Within RPBE + transition-state theory with r2SCAN vibrations, an adatom of calcium on the I4/mmm Al₄Ca(101) surface with aluminum as the topmost layer (most stable bulk-truncated termination) (remark: the same calculation in r2SCAN missed its lab check on pure metals' adatoms; a lower path may exist; this ideal face wouldn't be stable in equilibrium) is found to have a log10 of the defect's own diffusion coefficient in cm²/s at 300 °C (along [010]) of -13.4.
Within transition-state theory on PBE0-D3(BJ)//ωB97M-V, the gas-phase reaction BH2(NMe2) → BH3 + MeN=CH2 (remark: not checked against measurements; the saddle lies below the separated products) is found to have a log10 of the high-pressure rate constant in s⁻¹ (200 °C) of -11.9, a log10 of the high-pressure rate constant in s⁻¹ (300 °C) of -7.3 and a log10 of the high-pressure rate constant in s⁻¹ (400 °C) of -4.1.
the gas-phase reaction BiPh3 + H2O → BiPh2(OH) + C6H6 was studied in PBE0-D3(BJ), where its magnitude of the transition state's imaginary frequency equals 1059 cm-1, its O-H distance in the transition state (breaking bond) equals 1.344 Å, its Bi-C distance in the transition state (breaking bond) equals 2.543 Å, its C-H distance in the transition state (forming bond) equals 1.269 Å and its Bi-O distance in the transition state (forming bond) equals 2.485 Å.
Within r2SCAN, a substitutional W impurity at the In site in bixbyite indium oxide (C2 site of the In sublattice, net charge +3) is found to have a displacement of W from the lattice site of 0.04 Å.
the gas-phase dissociative ionization e⁻ + SnMeF3 → SnMeF2⁺ + F + 2 e⁻ was studied in r2SCAN-D4//ωB97X-D3(BJ) (remark: not checked against measurements), where its thermochemical threshold energy at 0 K equals 13.22 eV.
Within ωB97M-V//ωB97X-D3(BJ), the dissociation of VO(NH₂)₃⁻ into V(NH₂)₃ and O⁻ in the gas phase (remark: not checked against measurements; unsure, as CCSD(T) disagrees) is found to have a dissociation energy at 0 K of 5.67 eV.
tetragonal (P42/nmc) HfO2 with Sc on 6.25% of the cation sites and F on 3.12% of the anion sites (stress-free, one quasi-random Hf30Sc2O62F2 cell) was studied in LDA (remark: not checked against measurements), where its shortest edge of the pseudocubic cell equals 5.008 Å, its middle edge of the pseudocubic cell equals 5.009 Å and its longest edge of the pseudocubic cell equals 5.107 Å.
the gas-phase dissociation GeMe3(SiCl3) → GeMe2(SiCl3) + CH3 was studied in ωB97M-V//ωB97X-D3(BJ) (remark: not checked against measurements), where its bond dissociation energy at 0 K equals 3.34 eV.
Within r2SCAN+rVV10//rev-vdW-DF2, Al(iPr2AMD)(C₂H₅)₂ adsorbed on NiAl(110) with mixed Al–Ni termination (iPr-amd: N,N'-diisopropylacetamidinate) (remark: the same calculation in rev-vdW-DF2 missed its lab check on binding energies) is found to have a harmonic free energy of adsorption at 10 Pa (200 °C) of 0.47 eV, a harmonic free energy of adsorption at 10 Pa (300 °C) of 0.77 eV and a harmonic free energy of adsorption at 10 Pa (400 °C) of 1.06 eV.
a substrate-free SnO₂ film (tetragonal rutile, P42/mnm) with (100) orientation and 3 layers of cations (uncovered surfaces) was studied in r2SCAN+rVV10 (remark: not checked against measurements), where its effective coordination number in cation layer 1 (counted from the surface, mean of both faces) equals 4.9 and its effective coordination number in cation layer 2 (counted from the surface, mean of both faces) equals 6.0.
Interstitial Cu in C (Fd-3m) (charge +1, no free-carrier scattering, 1e20 defects/cm³) was studied in PBEsol (partly with r2SCAN force constants) + T-matrix and Boltzmann transport (remark: the same calculation in r2SCAN missed its lab check on dopants that give free carriers; may not be converged in the phonon mesh; from a small supercell, whose images affect the defect strongly; rough, as a distortion around the defect is nearly unstable), where its reduction of the lattice thermal conductivity at 300 K equals 88 % and its added thermal resistivity at 300 K equals 3.1 m K/kW.
wurtzite AlN alloyed with Sc at 25% of the cation sites (biaxially strained (+1%) (0001) film, single Al₃₆Sc₁₂N₄₈ SQS, coherent polarization reversal through the layered hexagonal phase) was studied in r2SCAN+rVV10, where its volume per cation site (at the transition state) equals 20.23 Å³, its c/a ratio (at the transition state) equals 1.358 and its calculated band gap (at the transition state) equals 2.0 eV.
the net deposition reaction MoCl₅ (g) + 13⁄4 SiH₄ (g) -> MoSi₂ (s) + 5⁄4 SiCl₄ (g) + 13⁄2 H₂ (g) was studied in ωB97M(2) with measured sublimation enthalpies and rev-vdW-DF2's formation energy of the solid (remark: the same calculation in ωB97M-V missed its lab check), where its reaction enthalpy at 298 K equals -6.37 eV.
Within PBE0-D3(BJ)/SMD//B3LYP-D4, the aqueous oxidation of the Ge-Si bond of Ge(OSiH3)2(SiH3)-SiH3 (a cluster model of SiGe under its native oxide) by HO2⁻ (3 further explicit waters, etchant at 1 mol/L, multistep oxidation) (remark: this method missed its lab check; no saddle was found, so a constrained structure stands in for it) is found to have a Gibbs energy of the second transition state relative to the separated reactants (Ge-Si breaks, 25 °C) of 3.6 kJ/mol.
A Zn atom (bonded to 4 O; 3.05 Å from the defect) at an O vacancy (charge +2; the missing O was bonded to 2 In and 1 Zn; nearest metals Zn at 2.0 Å, In at 2.5 Å, In at 2.6 Å, Zn at 2.8 Å and Zn at 3.0 Å) in amorphous InGaZnO₄ cooled from the melt at 270 K/ps was studied in HSE06 on r2SCAN geometries (remark: such values missed their lab check; a learned potential made the glass; includes a lasting rearrangement of the glass; the sign means little, as η is near 1), where its quadrupole coupling C_Q of ⁶⁷Zn equals -23.3 MHz.
Within r2SCAN ΔSCF, an O atom (neighbours In at 2.11 Å (which has 5 O), In at 2.16 Å (5 O), In at 2.25 Å (5 O), In at 2.37 Å (5 O); 2.83 Å from the defect) at an O vacancy holding one H (charge +1; as H on metal; the missing O was bonded to 4 In; nearest metals In at 2.1 Å, In at 2.2 Å, In at 2.3 Å, In at 3.0 Å and Ga at 3.3 Å) in amorphous In-Ga oxide (In:Ga = 3:1) (remark: not checked against measurements; a learned potential made the glass; without the cell's charged background, about 0.2 eV higher per unit of positive charge) is found to have a core-level O 1s binding-energy shift (relative to its element's mean in the defect-free film) of 0.03 eV.
Within r2SCAN on r2SCAN+rVV10 geometries, one CH4 molecule in amorphous SiO2 with one OH group to six Si (modelled as Si36O75H6) (at one cell's lowest site, centred 3.14 Å from the nearest atom of the undisturbed glass, closest contact H to O 2.69 Å) (remark: not checked against measurements; the glass is a bond-switching model) is found to have a solution energy (from the free gas, negative if bound) of -0.07 eV.
Within r2SCAN+rVV10, trimethylindium adsorbed on a full inhibitor layer of (dimethylamino)trimethylsilane (bound by SiMe3(NMe2) + H* → SiC3H9* + C2H7N; 2.8 per nm²), less one molecule per cell, on amorphous SiO₂ surface bearing 4.1 OH groups per nm² (slab cell with a surface area of 1.45 nm²) (remark: not checked against measurements; one patch of a glass that a learned potential made; the slab has a lower form) is found to have a molecular adsorption energy (negative if bound) of -0.72 eV.
Within transition-state theory on HSE06-D3(BJ)//r2SCAN+rVV10, the reaction SiH2Cl2(g) → SiHCl2* + H* (dissociative adsorption) at the two atoms of one dimer (bare Si and bare Si) on otherwise H-terminated Si(001)-(2×1) (lateral cell area of 2.36 nm²) (remark: r2SCAN+rVV10 missed its lab check on barriers) is found to have a log10 of the rate constant of crossing the barrier in s⁻¹ (from the adsorbed state, 800 °C) of 11.7 and a log10 of the rate constant of crossing the barrier in s⁻¹ (from the adsorbed state, 1000 °C) of 11.7.
A free-standing 1.13 nm thick (11-20) film of MoP (P-6m2) (7 atomic layers, 300 K, current along [1-100]) was studied in RPBE on rescaled r2SCAN geometries (remark: not checked against measurements; functionals differ widely on its moments; very sensitive to the Fermi level), where its ballistic conductance per width (Fermi level shifted by -0.2 eV) equals 5.97 G₀/nm, its ballistic conductance per width (Fermi level shifted by -0.1 eV) equals 4.74 G₀/nm, its ballistic conductance per width (Fermi level shifted by +0.1 eV) equals 4.95 G₀/nm and its ballistic conductance per width (Fermi level shifted by +0.2 eV) equals 5.70 G₀/nm.
gaseous V(OMe)3 (name: trimethoxovanadium) was studied in binary-encounter-Bethe (BEB) theory on Hartree-Fock orbitals with an ωB97M-V threshold (remark: not checked against measurements; Hartree-Fock's electronic state may differ from DFT's), where its total electron-impact ionization cross section at 8 eV equals 0.0329 Å², its total electron-impact ionization cross section at 10 eV equals 0.211 Å², its total electron-impact ionization cross section at 12 eV equals 0.441 Å², its total electron-impact ionization cross section at 15 eV equals 1.69 Å², its total electron-impact ionization cross section at 20 eV equals 4.63 Å² and its total electron-impact ionization cross section at 30 eV equals 9.68 Å².
Within r2SCAN, w-CuBr with a 180° domain wall on (112̄0) (armchair-type inversion domain boundary, (0001) biaxial strain -3%) (remark: not checked against measurements) is found to have a change in polarization across the wall of 67.6 μC/cm².
Cl-covered Mo(110) at a coverage of 10.7 Cl atoms/nm², starting from the clean surface (A = 0.84 nm² per surface cell) was studied in rev-vdW-DF2//r2SCAN+rVV10 (remark: r2SCAN+rVV10 missed its lab check on level shifts), where its work function equals 5.37 eV and its change in work function from the unmodified surface equals 0.60 eV.
Within transition-state theory on optB88-vdW//r2SCAN+rVV10, the reaction Ru(dmbd)(CO)3 → RuC9H10O3* (in which its C bonds to the surface's N; Ru(dmbd)(CO)3 = tricarbonyl(2,3-dimethylbutadiene)ruthenium) on bare TiN(100) surface (1.16 nm² slab cell, gas phase at 10 Pa) (remark: r2SCAN+rVV10 missed its lab check on sticking probabilities; the product can fall back, so it assumes a further step that takes 1 s) is found to have a log10 of the net rate per site in s⁻¹, ignoring competing reactions (150 °C) of -4.0, a log10 of the net rate per site in s⁻¹, ignoring competing reactions (250 °C) of -5.2, a log10 of the net rate per site in s⁻¹, ignoring competing reactions (350 °C) of -7.0 and a log10 of the net rate per site in s⁻¹, ignoring competing reactions (450 °C) of -8.2.
Within optB88-vdW//r2SCAN+rVV10, the reaction Ru(tmm)(CO)3 → Ru(tmm)(CO)2* + CO* (Ru(tmm)(CO)3 = tricarbonyl(trimethylenemethane)ruthenium) at a full inhibitor layer of ethanol (bound by EtOH → C2H5O* + ½ H2; 4.2 per nm²), less one molecule per cell, on bare platinum(111) (slab cell with a surface area of 1.67 nm²) (remark: not checked against measurements; the top may be a constrained point on the way into the layer) is found to have a transition-state energy (relative to the separated reactants) of 0.33 eV and a shift of the transition-state energy by the inhibitor (inhibited less uninhibited surface, each at its best site) of 3.36 eV.
A substitutional Cu impurity at the Hf site in HZO (P2₁) (alloy with ordered site occupancies, growth conditions best suited to forming the defect, μ_Cu − μ_Cu(elemental) = -0.47 eV, μ_Hf − μ_Hf(elemental) = -9.21 eV) was studied in r2SCAN with HSE06 band edges (remark: not checked against measurements), where its formation energy with Fermi level at valence band top (charge -3) equals 10.12 eV and its formation energy with Fermi level in mid gap equals 0.62 eV.
Within ωB97M(2)//PBE0-D3(BJ), the gas-phase reaction Ir(acac)(chd) + NH3 → Ir(NH2)(chd) + Hacac (acac: acetylacetonato, chd: 1,3-cyclohexadiene) (remark: not checked against measurements) is found to have a reaction enthalpy at 298 K of 112.3 kJ/mol.
Within r2SCAN-D4//ωB97X-D3(BJ), the electron-induced ion-pair dissociation of gaseous MnI(CO)₄ into CO⁺ and MnI(CO)₃⁻ (remark: not checked against measurements; the double hybrid and the other functionals disagree) is found to have a thermochemical threshold energy at 0 K of 12.77 eV.
Within optB88-vdW//r2SCAN+rVV10, an inhibitor layer of aniline (bound by aniline → aniline*) on a-HfO₂ (F coverage: 6.7 nm⁻²) (slab cell with a surface area of 1.19 nm²) (remark: r2SCAN+rVV10 missed its lab check on layers' densities and losses; one patch of a glass that a learned potential made; the slab has a lower form) is found to have a reaction energy per added molecule (from 0 to 0.8 per nm²) of -1.51 eV, a reaction energy per added molecule (from 0.8 to 1.7 per nm²) of -1.62 eV, a reaction energy per added molecule (from 1.7 to 2.5 per nm²) of -1.59 eV, a reaction energy per added molecule (from 2.5 to 3.3 per nm²) of -1.13 eV and a reaction energy per added molecule (from 3.3 to 4.2 per nm²) of -0.60 eV.
A Ga atom (neighbours O at 1.82, 1.82 and 1.83 Å; nearest metal Zn at 2.84 Å; 1.92 Å from the defect) with the most spin in its sphere at an O vacancy (charge +1; the missing O was bonded to 2 Ga and 1 Zn; nearest metals Ga at 1.8 Å, Ga at 1.9 Å, Zn at 2.7 Å, Ga at 3.5 Å and Zn at 3.6 Å) in amorphous In-Ga-Zn oxide (In:Ga:Zn = 1:3:2) was studied in LAK on r2SCAN geometries (remark: a learned potential made the glass; this form is never the stable one in HSE06), where its net s spin on the atom (in its PAW sphere) equals 0.050 electrons, its net p spin on the atom (in its PAW sphere) equals 0.073 electrons and its net d spin on the atom (in its PAW sphere) equals 0.010 electrons.
tetragonal (P42/nmc) ZrO2 with Ti on 3.12% of the cation sites (stress-free, one quasi-random Zr31TiO64 cell) was studied in HSE06 (remark: not checked against measurements), where its shortest edge of the pseudocubic cell equals 5.070 Å, its middle edge of the pseudocubic cell equals 5.070 Å and its longest edge of the pseudocubic cell equals 5.201 Å.
The reaction Si-O + H2O → Si-OH + H-O of one molecule with one Si-O bond in amorphous phase of Al₂SiO₅ (at one 1.61 Å bond selected for low product energy, attacked Si coordinated by 4 O, leaving O by 1 Si and 1 Al, Si–O–Al angle 113°) was studied in r2SCAN+rVV10 (remark: barely checked against measurements; a learned potential made the glass; other bonds change too; probably about 0.2 eV too low, to judge by coupled cluster on molecules; the search is unsure in glasses with a metal; the highest of 2 saddles; includes the molecule's move from another atom, where it may react more easily; a higher saddle may lie on the way), where its activation barrier (from the molecule's lowest state beside the bond) equals 1.99 eV.